Calculated properties

Mn7Pb (Fm-3m) by PBEsol (remark: doubtful) => enthalpy of formation 0.39 eV/atom